Simulation summary

BH adsorbed on Ir(211) precovered with 14.6 F per nm², 1.09 nm² cell by rev-vdW-DF2 (remark: the layer rearranges into a higher form than its reference, and a lower one may exist; the layer has a lower arrangement that the search missed) => shortest bond from adsorbate B to surface Ir 2.10 Å, B-H bond length within the adsorbate 1.19 Å